Calculations on ZnHfO3 (R-3) with PBEsol yield an average high-frequency dielectric constant of 4.694, a zero-frequency electronic refractive index (directional average) of 2.167 and a refractive index difference n$_{e}$ − n$_{o}$ of -0.125.